Calculated properties

MgCd(SCN)4 in I-4, no. 82
functional: HSE06, on the structure from r2SCAN, of the electrons alone, at long wavelengths
birefringence in HSE06: 0.111
refractive index in HSE06: 1.735